Simulation summary

Mn3GaAl2 (Cmmm) by r²SCAN → density 5.72 g/cm³, energy above competing phases 0 meV/atom, cohesive energy 3.58 eV/atom, states at Fermi level 0.35 per eV per atom
cadmium beryllium telluride (CdBe2Te3) (Fdd2) by r²SCAN+rVV10 → density 5.46 g/cm³, energy above competing phases 34 meV/atom, cohesive energy 3.20 eV/atom
zincblende InSb (F-43m) by r²SCAN → density 5.57 g/cm³, cohesive energy 2.71 eV/atom, states at Fermi level 0.002 per eV per atom [measured: density 5.775 g/cm³ (298 K), cohesive energy 2.78 eV per atom (enthalpy of atomisation)]
CsIrP (P4/nmm) by vdW-DF3-opt2 → density 6.44 g/cm³, energy above competing phases -6 meV/atom, states at Fermi level 0.55 per eV per atom
hafnium copper germanide (HfCuGe) (Pnma) by PBEsol → density 11.29 g/cm³, energy above competing phases 12 meV/atom, states at Fermi level 0.43 per eV per atom
Cu2CdSiTe2S2 (Fmm2) by r²SCAN+rVV10 → density 5.31 g/cm³, energy above competing phases 73 meV/atom, cohesive energy 3.55 eV/atom
tungsten boride (W2B) (I4/mcm) by r²SCAN → density 17.11 g/cm³, energy above competing phases -16 meV/atom, cohesive energy 7.64 eV/atom, states at Fermi level 0.54 per eV per atom [measured: density 17.09 g/cm³ (tetragonal, theoretical (X-ray) density)]
As23 Ir8 N1 (Pm) by r²SCAN → density 9.01 g/cm³, energy above competing phases 99 meV/atom, cohesive energy 4.38 eV/atom